K₃TeO₄Cl [P4̄3m, No. 215]
functional: HSE06+BSE
binding energy of the lowest zero-momentum exciton: 2.929 eV
spectral position of the lowest-energy bright exciton: 3.297 eV